Computed values

| formula | theory | shortest Ti–N bond length between adsorbate and surface [Å] | shortest bond between an Ti atom of the adsorbate and an Ti atom of the surface [Å] | shortest Cl–Ti bond length between adsorbate and surface [Å] | shortest N–Ti bond length between adsorbate and surface [Å] | r(Ti–Cl) within the adsorbate [Å] | r(Ti–N) within the adsorbate [Å] |
|---|---|---|---|---|---|---|---|
| Ti(NH)Cl adsorbed on N/Ti-terminated TiN(100) | rev-vdW-DF2 | 1.90 | 2.82 | 2.69 | 2.06 | 2.35 | 1.83 |